Computed values

B2GP-PLYP-D3(BJ)//ωB97X-D3(BJ) gives gaseous GaMe(nPr) (name: methyl(propyl)gallium) (remark: not checked against measurements) an ionisation energy (vertical) of 6.75 eV, an adiabatic ionization energy of 5.70 eV, an EA_v of 0.52 eV, an EA (adiabatic) of 0.98 eV and a VDE of the anion of 1.27 eV.
B2GP-PLYP-D3(BJ)//ωB97X-D3(BJ) gives gaseous SiEt(OMe)3 (name: ethyltrimethoxysilane) (remark: not checked against measurements) an ionisation energy (vertical) of 9.94 eV and an adiabatic ionization energy of 8.88 eV.
r2SCAN-D4//ωB97X-D3(BJ) predicts that gaseous FeCl(CO)3 (name: tricarbonylchloroiron) (remark: not checked against measurements; a ground state's spin is unsure) has an ionisation energy (vertical) of 8.80 eV, an adiabatic ionization energy of 8.54 eV, an EA_v of 1.64 eV and an EA (adiabatic) of 3.02 eV.
CCSD(T)//ωB97X-D3(BJ) predicts that gaseous HfBr2 (name: hafnium dibromide) (remark: not checked against measurements) has an ionisation energy (vertical) of 8.00 eV, an adiabatic ionization energy of 7.50 eV, an EA_v of 1.34 eV, an EA (adiabatic) of 1.44 eV and a VDE of the anion of 1.54 eV.
ωB97M-V//ωB97X-D3(BJ) gives gaseous FeH2(CO) (name: carbonyldihydridoiron) (remark: not checked against measurements; a ground state's spin is unsure) an ionisation energy (vertical) of 9.02 eV, an IP_ad (cation rearranges during geometry optimization) of 6.46 eV and an EA (adiabatic) of 1.63 eV.
CCSD(T)//ωB97X-D3(BJ) gives gaseous tBuCl (name: tert-butyl chloride) an ionisation energy (vertical) of 10.74 eV.
B2GP-PLYP-D3(BJ)//ωB97X-D3(BJ) gives gaseous RuI(CO)4 (name: tetracarbonyliodoruthenium) (remark: not checked against measurements) an ionisation energy (vertical) of 7.70 eV, an adiabatic ionization energy of 7.51 eV and an EA (adiabatic) of 3.09 eV.
CCSD(T)//ωB97X-D3(BJ) predicts that gaseous AsOCl3 (name: trichlorooxoarsenic) (remark: not checked against measurements) has an ionisation energy (vertical) of 11.47 eV, an adiabatic ionization energy of 10.74 eV, an EA_v of 1.22 eV, an EA (adiabatic) of 2.64 eV and a VDE of the anion of 3.95 eV.